{"formula": "BeCdZn2Se4", "sg": "Cm", "xc": "PBEsol", "bulk elastic modulus [GPa]": 63}
{"formula": "Fr2PI4Br", "sg": "I4mm", "xc": "PBEsol", "bulk elastic modulus [GPa]": 8}
{"formula": "BaGa4Si3", "sg": "P4/mmm", "xc": "PET-OMat-S (machine-learned potential)", "bulk elastic modulus [GPa]": 53}
{"formula": "Hf2Ti2O", "sg": "No. 123", "xc": "MACE-MPA-0 (machine-learned potential)", "bulk elastic modulus [GPa]": 138}
{"formula": "Li2ZnSiS4", "sg": "No. 31", "xc": "PBEsol", "bulk elastic modulus [GPa]": 47}
{"formula": "Pd3B2", "sg": "No. 167", "xc": "PET-OMAD-S (machine-learned potential)", "bulk elastic modulus [GPa]": 213}
{"formula": "Rh2Ni4AlGe5", "sg": "No. 139", "xc": "PET-OMat-S (machine-learned potential)", "bulk elastic modulus [GPa]": 147}
{"formula": "Cs3KRb2Au3Br3", "sg": "Cm", "xc": "PET-MAD-S 1.6 (machine-learned potential)", "bulk elastic modulus [GPa]": 11}